| Formula | Symmetry | Case | Theory | Remark | Result |
|---|---|---|---|---|---|
| InCdZnNaS4 | P1 | P1 order with 60% unlike pairs | MACE-MPA-0 (machine-learned potential) | doubtful: this method may have relaxed the cell to another structure than the given one | ΔE relative to the Cm configuration 4.958 meV per atom |
| AlHg2LiSe4 | I-4 | - | AM05 | - | cell volume per atom 25.9 Å³ per atom |
| Zr2TiS4Se2 | P3m1 | +1% uniaxial strain along [11-20] | r2SCAN+D3(BJ) | - | theoretical Eg^dir 0.263 eV |
| ordered Cd0.6Zn0.4S0.2Te0.8 | Cm | at 3 GPa | GLLB-SC | - | electron band mass 0.11 m0 |
| In2Te | Cmcm | at 4 GPa | HSE06 hybrid DFT | - | average DOS within approximately ±0.2 eV of the Fermi level 0.268 states/eV per atom |
| MoBaS4 | I4_1/a | - | HSE03 | - | theoretical Eg^dir 1.759 eV |
| YLiGa | C2/m | - | SevenNet-0 (machine-learned potential) | doubtful: it relaxed to a cell whose proportions differ from the given one's by over 8% | formation energy per atom -0.43 eV per atom |
| ZnCoSr3O6 | R-3c | spins alternating (0001) planes | HSE06 hybrid DFT | - | largest on-site spin moment 1.057 μ_B |
| Co21Mn2B6 | Fm-3m | - | r2SCAN meta-GGA | - | average DOS within approximately ±0.4 eV of the Fermi level 0.970 states/eV per atom; spin polarization around the Fermi energy -55.19 %; largest on-site spin moment 3.487 μ_B |
| orthorhombic chromium monoboride | - | +1.5% shear strain between [001] and [100] | optB88-vdW | - | average DOS within approximately ±0.2 eV of the Fermi level 0.661 states/eV per atom; mean Fermi velocity ⟨vF⟩ 3.405 10⁵ m/s |
| ordered PbS0.5Se0.25Te0.25 | P3m1 | - | MACE-MPA-0 (machine-learned potential) | without LO-TO splitting | highest optical phonon frequency at Γ 215 cm-1 |
| Ag3Cl5 | C2/m | +3% uniaxial strain along [010], other dimensions held | r2SCAN meta-GGA | - | average nearest-neighbour interatomic distance 2.459 angstrom; shortest Ag–neighbor distance in the first coordination shell 2.454 angstrom; d_max from Ag to its first coordination shell 2.584 angstrom |